Simulation summary

Task: estimate the HSE06+D3 result for a sheet of SnSe2 (R-3m) (1 layer).
Answer: nearest-neighbor distance averaged over all atoms 2.700 angstrom, distance between the outermost atomic planes 3.131 angstrom and cell length a 3.810 angstrom

Task: estimate the r2SCAN result for the (11-20) surface of RhCo2Al4 (R-3m) (10.2 Å film).
Answer: nearest-neighbor distance averaged over all atoms 2.417 angstrom, extent of the slab's atomic coordinates along the surface normal 8.205 angstrom and shortest nearest-neighbor distance 2.366 angstrom

Q: What does r2SCAN give for the monoclinic Mo2 Sb3 (100) surface (C2/m) (d_slab = 17.8 Å)?
A: The nearest-neighbor distance averaged over all atoms is 2.730 angstrom, the extent of the slab's atomic coordinates along the surface normal is 16.32 angstrom and the shortest nearest-neighbor distance is 2.691 angstrom.

Task: estimate the PBEsol result for a slab model of the (11-20) surface of In1 S2 Sc1 (around 7 Å in thickness, indices relative to the ordered structure's axes, outermost S exchanged for O).
Answer: nearest-neighbor distance averaged over all atoms 2.175 angstrom, distance between the outermost atomic planes 5.483 angstrom and substituent–host NN distance in the slab 1.974 angstrom

Task: estimate the r2SCAN result for the trigonal Au2 K1 Te2 Tl1 (11-20) surface (P-3m1) (d_slab = 7.0 Å).
Answer: nearest-neighbor distance averaged over all atoms 2.875 angstrom, extent of the slab's atomic coordinates along the surface normal 5.165 angstrom and shortest nearest-neighbor distance 2.617 angstrom

Task: estimate the r2SCAN result for the cubic Ga1 Ir1 Mg1 Ti1 (110) surface (F-43m) (d_slab = 19.7 Å).
Answer: nearest-neighbor distance averaged over all atoms 2.632 angstrom, extent of the slab's atomic coordinates along the surface normal 19.28 angstrom and shortest nearest-neighbor distance 2.511 angstrom

Q: What does PBEsol give for the tetragonal Al4 Co5 In1 (110) surface (P4/mmm) (d_slab = 8.0 Å)?
A: The nearest-neighbor distance averaged over all atoms is 2.437 angstrom, the extent of the slab's atomic coordinates along the surface normal is 6.890 angstrom and the shortest nearest-neighbor distance is 2.382 angstrom.

Q: What does r2SCAN give for the orthorhombic Cr1 V1 (110) surface (Imma) (d_slab = 7.0 Å)?
A: The nearest-neighbor distance averaged over all atoms is 2.327 angstrom, the extent of the slab's atomic coordinates along the surface normal is 5.611 angstrom and the shortest nearest-neighbor distance is 2.266 angstrom.

Q: What does r2SCAN give for a 2D slab of In4 S1 Se2 Te1?
A: The nearest-neighbor distance averaged over all atoms is 2.633 angstrom, the distance between the outermost atomic planes is 5.853 angstrom, the cell length a is 8.130 angstrom, the b is 8.130 angstrom, the average bond length from Se to its 3 closest atoms is 2.653 angstrom and the average bond length from Te to its 3 closest atoms is 2.824 angstrom.

Q: What does r2SCAN give for the rhombohedral Ni4 Pd3 (11-20) surface (R3m) (d_slab = 3.9 Å)?
A: The nearest-neighbor distance averaged over all atoms is 2.406 angstrom, the extent of the slab's atomic coordinates along the surface normal is 2.737 angstrom and the shortest nearest-neighbor distance is 2.223 angstrom.

Task: estimate the r2SCAN result for the hexagonal Bi1 N2 S1 Ti4 (11-20) surface (P-6m2) (d_slab = 4.8 Å).
Answer: nearest-neighbor distance averaged over all atoms 2.178 angstrom, extent of the slab's atomic coordinates along the surface normal 4.329 angstrom and shortest nearest-neighbor distance 1.963 angstrom

Q: What does r2SCAN give for the cubic Bi1 Fr3 (110) surface (Fm-3m) (d_slab = 6.6 Å)?
A: The nearest-neighbor distance averaged over all atoms is 4.024 angstrom, the extent of the slab's atomic coordinates along the surface normal is 4.225 angstrom and the shortest nearest-neighbor distance is 3.993 angstrom.